| compound | space group | system | theory | result |
|---|---|---|---|---|
| (110) BaAl₄O₇ surface | C2/c, No. 15 | terminated by AlO over O | DFT-r2SCAN | outward relaxation of surface O atoms relative to the slab center 0.04 Å; outward relaxation of surface Al atoms relative to the slab center -0.49 Å |
| orthorhombic In₂W₃O₁₂ | - | - | DFT-r2SCAN | calculated minimum direct band gap with spin-orbit coupling 5.06 eV |